Computed values

rhombohedral GeBi2Te4 (R-3m) by rVV10 → hole mass (harmonic mean over directions) 0.106 m_e, shear modulus (Hill average) 21.72 GPa, Young's modulus (Hill average) 54.02 GPa, elastic constant C11 72.14 GPa, elastic constant C12 17.89 GPa
defect chalcopyrite CdGa2Se4, (001) biaxial strain, ε∥ = -1.5%, ε⊥ = 0 by revTPSS → hole mass (harmonic mean over directions) 0.306 m_e
hexagonal InVC2 (P6_3mc) by DFT (PBE) → hole mass (harmonic mean over directions) 0.446 m_e
monoclinic Mg2Zn2Se3Te (Cm) by revPBE (remark: doubtful) → hole mass (harmonic mean over directions) 0.354 m_e